DFT-HSE06 run on monoclinic HfO2 (P2_1/c, No. 14), defect pair of a Ta-on-Hf substitution and a Ba-on-Hf substitution, charge -2, spin 1/2, about C1 symmetry, nucleus: Ba with 7 O at 2.36 to 2.59 Å, part of the defect, 3.35 Å from the atom with the most spin finished: ∫(ρ↑ − ρ↓) dV over the atom's Voronoi cell = 0.001 electrons
r²SCAN on HSE06 geometries run on 4H-SiC (P6_3mc, No. 186), defect pair of a C self-interstitial and a Sc-on-Si substitution, 4H polytype, charge 0, spin 1/2, on the quasi-cubic site of Si, about Cs symmetry, nucleus: C with 1 C at 1.29 Å, 1 Si at 1.75 Å and 1 Sc at 2.18 Å, part of the defect, 1.29 Å from the atom with the most spin finished: ∫(ρ↑ − ρ↓) dV over the atom's Voronoi cell = 0.216 electrons